GaAl2P3 (P3m1); GW (G0W0 from PBE); computed lowest direct band-gap energy E_dir: 3.051 eV
ordered Mg0.5Zn0.5O (Pm), under biaxial strain of -1% in the (010) plane; PBE; volume: 12.3 Å³ per atom
GeSi5 (I-4m2), under biaxial strain of -2.25% in the (001) plane; PBE; out-of-plane strain normal to (001): 1.657 %
BaTaTe3 (P63/mmc); PBEsol; density of electronic states g(E) within roughly 0.2 eV on either side of the Fermi level: 0.434 states/eV per atom
Al3N2As (P3m1); PBEsol (remark: doubtful: it includes the strain energy of another functional's geometry); formation enthalpy: -0.78 eV per atom
SnGe2S3 (P3m1); PBE; effective mass of electrons: 0.20 m_e
beta-quartz silicon(IV) oxide; MACE-MPA-0+D3(BJ) (machine-learned potential); structural energy difference relative to the P3121 form: 14.20 meV per atom
Al8AsP3Sb4 (R3m), +3% [11-20] uniaxial strain; PBE (remark: doubtful: it includes the strain energy of another functional's geometry); ΔE vs. the undeformed cell: 1.101 meV per atom